Computed values

Task: estimate the r2SCAN+rVV10 result for one triplet O2 molecule in SiO2 glass (at one cell's bottleneck, in a ring of 9 Si and 9 O atoms, centred 2.25 Å from the nearest atom of the undisturbed glass, closest contact O to O 2.56 Å, at the transition state) (remark: a learned potential made the glass; the search can miss sites where the gas takes an electron or reacts).
Answer: ω_harm of the guest (highest mode, fixed host) 1630 cm⁻¹, 2nd highest harmonic frequency of the guest (host atoms fixed) 280 cm⁻¹, 3rd largest harmonic wavenumber of the guest species with the host immobilized 270 cm⁻¹, 4th highest harmonic normal-mode frequency of the gas species with the glass network fixed 150 cm⁻¹ and 5th highest harmonic normal-mode frequency of the gas species with the glass network fixed 130 cm⁻¹